Simulation summary

compound	space group	method	remark	result
La5W2O12	C2/m	r²SCAN+U	-	net magnetization 0.040 T
Rb$_2$AsO$_3$F	Pnma, No. 62	r2SCAN	-	closest As–O contact distance 1.66 Å; closest As–F contact distance 1.81 Å; closest Rb–F contact distance 2.79 Å; closest Rb–O contact distance 2.82 Å
Ti$_5$NbRu$_4$	P4/mmm, No. 123	r2SCAN	-	optical dielectric constant (real part, 633 nm) 17; ε$_2$ at 633 nm 35
KLiCrO4	Pna21	r2SCAN	-	mean K Bader volume 19.9 Å^3; mean Li Bader volume 3.1 Å^3; mean Cr Bader volume 7.2 Å^3; mean O Bader volume 18.2 Å^3
Yb$_2$PdWO$_6$	C2/m, No. 12	r²SCAN+U	-	intraband plasma frequency 0.36 eV; root-mean-square Fermi velocity 0.22 ×10⁵ m/s; λ × ρ$_0$ 94.4 ×10⁻¹⁶ Ω m²; minimum plasma frequency 0.20 eV; maximum plasma energy ħω_p 0.42 eV; electrical resistivity times electron mean free path (ρ·λ) for transport along the best axis 64.7 ×10⁻¹⁶ Ω m²
LaRuIr$_2$Ga$_4$	R$\bar{3}$m, No. 166	r2SCAN	-	calculated band gap with SOC 0.00 eV
Ta$_2$Pt$_9$Ag	P4/mmm, No. 123	r2SCAN	-	ε$_2$ at 3 eV excluding the intraband (Drude) term 23; ε$_2$ at 5 eV excluding the intraband (Drude) term 7.8
MnPd$_{14}$Au	P4/mmm, No. 123	r2SCAN	metallic, and in good metals electrons carry most of the heat	Pugh's ratio B/G 3.25; v$_l$ 4.56 km s⁻¹; transverse wave speed c$_T$ 2.13 km s⁻¹; mean acoustic wave velocity 2.40 km s⁻¹; Θ$_D$ 289 K; minimum lattice contribution to the thermal conductivity 0.80 W/(m·K)
C4H10BrNO	P21/c	HSE06	-	calculated direct band gap 6.19 eV; calculated band gap with SOC 6.12 eV
CdMoF$_6$	R$\bar{3}$, No. 148	r²SCAN+U	-	V$_{zz}$ at the F nucleus 9.90 ×10²¹ V/m²; asymmetry parameter η of the F EFG tensor 0.18
Sr$_2$Ag$_6$Zn	P$\bar{3}$m1, No. 164	r2SCAN	-	bare conduction-electron plasma energy E$_p$ 3.98 eV; lowest volume plasmon energy E$_p$ 8.13 eV; plasmonic figure of merit −ε′/ε″ at 633 nm 1.4; α$_s$ (opaque sample) 22 %; visible light transmission (VLT) through a 10 nm film 38 %; width of the hyperbolic frequency range 0.00 eV
Rb2MgGeCl6	Fm-3m, No. 225	HSE06	-	calculated bandgap 4.0 eV
NdAlO$_3$	R$\bar{3}$c, No. 167	r2SCAN	-	elastic modulus c$_{11}$ 383 GPa; elastic modulus c$_{12}$ 138 GPa; elastic modulus c$_{13}$ 99.9 GPa; elastic modulus c$_{33}$ 426 GPa; elastic modulus c$_{44}$ 129 GPa; elastic modulus c$_{14}$ 35.2 GPa
LiNiNp$_2$S$_5$	Cmc2$_1$, No. 36	r2SCAN	-	closest Ni–S contact distance 2.20 Å; closest Li–S contact distance 2.47 Å; closest Np–S contact distance 2.82 Å
NaAgInF6	P42nm	r²SCAN shifted to the HSE06 gap	-	refractive index in the long-wavelength limit 1.57; high-frequency dielectric constant 2.47; RI at 589 nm 1.63; long-wavelength refractive-index anisotropy 0.049; birefringence Δn at 589 nm 0.085; optical absorption edge at 1 μm⁻¹ (direct transitions only) 2.50 eV
MgNiGa$_2$	Cmcm, No. 63	r2SCAN	-	V$_{zz}$ at the Mg nucleus -1.77 ×10²¹ V/m²; asymmetry parameter η of the Mg EFG tensor 0.98; magnitude of C$_Q$(Mg) 8.52 MHz; highest NQR transition frequency for Mg 2.26 MHz; V$_{zz}$ at the Ni nucleus 1.13 ×10²¹ V/m²; asymmetry parameter η of the Ni EFG tensor 0.23